{"formula": "Al(CH3CH(CH2)CH3)2(CH2CHCH2)* ⟶ Al(CH3CH(CH2)CH3)(CH2CHCH2)* + CH3CH(CH2)CH3* over Al-terminated NiAl(100)", "xc": "RPBE//rev-vdW-DF2", "activation barrier relative to the adsorbed reactant [eV]": 0.34, "apparent activation barrier, referenced to the gas-phase reactant [eV]": -0.78}
{"formula": "monoclinic hafnia", "sg": "P21/c, No. 14", "case": "complex of sulfur incorporated on the oxygen sublattice and aluminum incorporated on the hafnium sublattice (S_{O}–Al_{Hf}), charge 0, spin 1/2, on the O site with 3 Hf at a mean 2.08 Å, about C1 symmetry, nucleus: O with 3 Hf at 2.09 to 2.12 Å, 3.04 Å from the atom with the most spin", "xc": "hybrid DFT (HSE06)", "remark": "this charge is never the stable one", "Np↑ − Np↓ in the atom's PAW sphere [electrons]": 0.015}
{"formula": "Nb substituting for Ru in amorphous Ru72B28", "case": "averaged over sites", "xc": "DFT (r2SCAN)", "remark": "not checked against measurements; a learned potential made the glass", "substitutional formation energy referenced to bulk Nb and bulk Ru [eV]": -0.96}
{"formula": "O diffusion along the Σ17 (410)[001] symmetric tilt grain boundary in fcc Cu", "xc": "DFT (PBEsol)", "remark": "the same calculation in r2SCAN missed its lab check", "energy barrier for interstitial oxygen migration parallel to [001] [eV]": 0.38, "energy barrier for interstitial oxygen migration parallel to [1-40] [eV]": 1.31}
{"formula": "additional Br atom in a-TaN", "case": "in one cell, at the highest saddle of the easiest endless path, with nearby atoms Ta 2.44, Ta 2.52, Ta 2.57, N 2.63, N 2.63, N 2.67, N 2.73, N 2.74, Ta 2.93, Ta 3.04 Å away, without zero-point energy", "xc": "DFT (r2SCAN)", "remark": "not checked against measurements; a site's energy may be too low, if the glass itself settled; a most stable site has a host atom moved to another place, and a lower one may have been missed; for H in metallic glasses such barriers are mostly above the measured ones; a learned potential made the glass", "activation barrier for diffusion [eV]": 5.57}
{"formula": "near-interfacial V_Ge center in a SiO2-on-Ge(001) stack", "case": "interface 1, 4.9 Å deep in Ge, site with Ge coordination number 4, μe at the VBM of Ge, Ge as the atomic reservoir", "xc": "HISS", "remark": "one site in one model; not converged with the cell's size; not checked against measurements", "defect formation energy in charge state +1 [eV]": 3.83, "defect formation energy in charge state 0 [eV]": 3.73, "defect formation energy in charge state -1 [eV]": 3.91, "defect formation energy in charge state -2 [eV]": 4.54, "defect formation energy in charge state -3 [eV]": 5.38}
{"formula": "initially bare Si(111), with adatoms and rest atoms (2×2), after adsorbing 7.8 F per nm²", "case": "reaction F(g) → F(surface), 1.53 nm² cell", "xc": "rev-vdW-DF2//r2SCAN+rVV10", "remark": "r2SCAN+rVV10 missed its lab check on metals; a rebuilt layer, which a real surface needn't reach", "coverage-averaged reaction energy, 0 → this coverage [eV]": -5.65}
{"formula": "non-crystalline Ga-Zn oxide of metal composition Ga:Zn = 1:1", "case": "36 Zn atoms, no defects, quench #4", "xc": "DFT (r2SCAN)", "remark": "such values missed their lab check; a learned potential made the glass", "mean abs(C_Q) of Zn-67 over all sites [MHz]": 21.4, "average magnitude of C_Q(⁶⁷Zn) for the 27 Zn atoms bonded to 4 O [MHz]": 21.9, "average magnitude of C_Q(⁶⁷Zn) for the 8 Zn atoms bonded to 5 O [MHz]": 20.3}
{"formula": "4H-silicon carbide", "sg": "P63mc, No. 186", "case": "complex of fluorine at an interstitial site and magnesium incorporated on the silicon sublattice (F_{i}–Mg_{Si}), polytype 4H, defect charge +1, total spin 1, occupying the quasicubic silicon lattice site, point group close to Cs", "xc": "PBEsol on HSE06 geometries", "remark": "such values missed their lab check; not corrected for spin contamination", "ZFS parameter D (spin-spin only) [MHz]": 1212, "magnitude of the spin-spin contribution to the fine-structure parameter E [MHz]": 247}
{"formula": "β-Si3N4 (0001) surface without adsorbates", "case": "C atom (in C2H5; bonded to 2 H and C, and to Si of the surface; one of 3 alike) of reacted AlEt3 (split into Al (on N) and 3 × C2H5 (on Si)), at a coverage of 0.67/nm²", "xc": "PBEsol ΔSCF on r2SCAN+rVV10 geometries", "remark": "its lab check passed, but had no case like this; the surface is metastable, as it has a lower form; other products may be lower", "C 1s BE (vs. E_vac of the adsorbate-free surface, one-point calibration to experiment) [eV]": 289.78}
{"formula": "tetragonal ZnMgSe2", "sg": "P-4m2, No. 115", "case": "yttrium incorporated on the magnesium sublattice (Y_{Mg}), atomically ordered alloy", "xc": "DD-RSH-CAM", "nearest-neighbor Y-Se distance (charge state +1) [Å]": 2.69, "off-centre displacement of the Y atom at charge +1 [Å]": 0.02, "nearest-neighbor Y-Se distance (charge state -1) [Å]": 2.71, "off-centre displacement of the Y atom at charge -1 [Å]": 0.34}
{"formula": "dissociation of adsorbed cyclo[C(CH3)(SiCl3)CHCHCHCH] into adsorbed cyclo[C(CH3)(SiCl2)CHCHCHCH] and adsorbed Cl on the Si-terminated (210) surface of HfSi (cell axes ordered b < c < a)", "xc": "r2SCAN+rVV10//rev-vdW-DF2", "remark": "the same calculation in rev-vdW-DF2 missed its lab check", "activation barrier relative to the adsorbed reactant [eV]": 0.98, "apparent activation barrier, referenced to the gas-phase reactant [eV]": -0.29}
{"formula": "amorphous C96H54 (a-C:H, [H] = 36 at.%)", "case": "reaction C=C + HCl → C(Cl)-CH of one molecule with one C=C bond, at one 1.37 Å bond picked for a low product, with the attacked C bonded to 1 H and 2 C, and the double bond's other C to 3 C at angles of 108° and 127° to the bond", "xc": "r2SCAN+rVV10", "remark": "not checked against measurements; the glass is a bond-switching model; other bonds change too; the molecule is no longer intact at the start", "ΔE(free molecule + empty glass → pre-reaction complex) [eV]": -1.20}
{"formula": "amorphous SiO2 with 4.1 F per nm²", "case": "Hf atom (bonded to 4 N, and to O of the surface) of intact adsorbed Hf(NEt2)4, coverage 0.69 per nm²", "xc": "r2SCAN+rVV10", "remark": "one small patch, and a learned potential made the glass; the surface is metastable, as it has a lower form", "shortest Hf–N bond length [Å]": 2.02, "largest bond length d(Hf–N) [Å]": 2.31, "hafnium–oxygen bond distance to the surface [Å]": 2.31, "height h above the top non-H atom of the adsorbate-free slab [Å]": 1.7}
{"formula": "gallium phosphide (GaP)", "case": "complex of a gallium monovacancy and silicon incorporated on the gallium sublattice (V_{Ga}–Si_{Ga}), charge state 0, Cs symmetry", "xc": "PBEsol at r2SCAN's lattice", "remark": "the ground state's spin is unsure", "average distance between the defect Si and its 4 neighbouring P atoms in a supercell of 64 lattice sites sampled at a single k-point [Å]": 2.296}
{"formula": "orthorhombic zirconium disilicide (ZrSi2)", "sg": "Cmcm, No. 63", "case": "unsupported nanowire of diameter 0.93 nm with its axis along [100], made, 15 atoms per unit cell, composition Zr5Si10", "xc": "DFT (r2SCAN)", "remark": "partly reconstructed from the ideal cut; magnetic here, unlike the bulk, perhaps spuriously; its moments gain little, and may vanish with more k-points", "Fermi-level DOS per atom [states/(eV atom)]": 0.350}
{"formula": "one Cl atom on a free-standing trigonal-prismatic (1H) WSe2 monolayer with one missing Se in each face at the closest possible spacing", "xc": "transition-state theory on HSE06-D3(BJ) on r2SCAN+rVV10 geometries", "remark": "not checked against measurements; bonds of the sheet break open; rough, by a factor of ten or more; no tunnelling", "decadic logarithm of the rate coefficient in s⁻¹ for surmounting the through-sheet barrier from the landing site at 25 °C": -40.8, "decadic logarithm of the rate coefficient in s⁻¹ for surmounting the through-sheet barrier from the landing site at 400 °C": -11.1}
{"formula": "hexagonal ruthenium (Ru)", "sg": "P63/mmc, No. 194", "case": "tungsten atoms randomly occupying ruthenium lattice sites, concentration of 3.1 per 100 host sites", "xc": "DFT (PBEsol)", "crystal density [g/cm3]": 12.9, "volumetric strain with respect to the ideal crystal with an equal number of sites (error bar of at least 0.5 percentage points) [%]": 0.6}
{"formula": "cubic tungsten (W)", "sg": "Im-3m, No. 229", "case": "W-site Re at an edge dislocation with b ∥ ⟨100⟩, slip vector ⟨100⟩ on (011), line sense along ⟨011⟩, one defect per 8.9 Å of dislocation length", "xc": "DFT (PBEsol)", "Re nearest-neighbour distance at the dislocation core [Å]": 2.54, "Löwdin charge on Re at the dislocation core [e]": 0.17, "distance from the dislocation core center to the most stable site [Å]": 1.7, "percentage excess in Voronoi volume at its preferred site in the pristine core [%]": -5.7}
{"formula": "Rh(211): BH2OC(CH3)(CHC(CH3)(O))* -> BHOC(CH3)(CHC(CH3)(O))* + H*", "xc": "rev-vdW-DF2", "remark": "this method missed its lab check; a lower, chelated state may have been missed", "activation barrier relative to the adsorbed reactant [eV]": 0.28}
{"formula": "amorphous indium gallium zinc oxide with an atomic ratio of In:Ga:Zn = 5:1:6", "case": "Zn atom (with a share of the trapped electrons; neighbours O at 1.94, 1.95 and 2.03 Å; nearest metal In at 2.50 Å; 3.86 Å from the defect) at an O vacancy holding one H (charge -1; as H on metal; the missing O was bonded to 3 In and 1 Zn; nearest metals Zn at 1.7 Å, In at 1.9 Å, In at 2.7 Å, Zn at 3.1 Å and In at 3.2 Å)", "xc": "LAK on r2SCAN geometries", "remark": "such values missed their lab check; a learned potential made the glass; metals trap two of the electrons, and in HSE06 such forms are almost never as stable as charge +1", "⁶⁷Zn quadrupole coupling C_Q (eQV_zz/h) [MHz]": 10.6, "η (EFG)": 0.83}
{"formula": "AlF3 in its bulk form", "sg": "R-3c", "case": "etch reaction AlF3(s) + PEt3(g) → AlF3(PEt3)(g)", "xc": "r2SCAN+rVV10", "overall reaction energy per removed atom [eV]": 1.64}
{"formula": "amorphous In-Ga-Zn oxide (In:Ga:Zn = 1:3:2)", "case": "Ga atom (bonded to 5 O; to 4 O without the defect; 2.64 Å from the defect) at an O vacancy (charge 0; the missing O was bonded to 3 Ga; nearest metals Ga at 1.6 Å, Ga at 2.5 Å, Zn at 2.6 Å, Ga at 2.6 Å and Ga at 3.3 Å)", "xc": "LAK on r2SCAN geometries", "remark": "such values missed their lab check; a learned potential made the glass", "⁷¹Ga quadrupolar coupling constant C_Q [MHz]": -16.3}
{"formula": "baddeleyite (zirconium dioxide)", "case": "complex of tantalum incorporated on the zirconium sublattice and chlorine incorporated on the oxygen sublattice (Ta_{Zr}–Cl_{O}), charge 0, spin 1, on the O site with 3 Zr at a mean 2.09 Å, about C1 symmetry, nucleus: Cl with 1 Ta at 2.36 Å, 2 Zr at 2.44 to 2.61 Å and 3 O at 2.65 to 2.71 Å, part of the defect, 2.36 Å from the atom with the most spin", "xc": "PBEsol on HSE06 geometries", "Voronoi spin population of the atom [electrons]": 0.056}